Within DFT (PBEsol), a slab model of the (10-10) surface of Mg₅Bi (thickness ≈ 8 Å, indexed as {11-20} in the underlying hexagonal cell, Al substituted for the outermost Mg) (remark: doubtful) is found to have a density of states within about 0.2 eV of the Fermi level of 0.337 states/eV per atom.
Within r2SCAN+D3(BJ), neutral antisite copper on the antimony sublattice (4-fold site) in tetragonal LaCuPdSb₂ (P4/nmm) (40 atoms per supercell, pure elements as reference) is found to have a formation energy of 0.44 eV.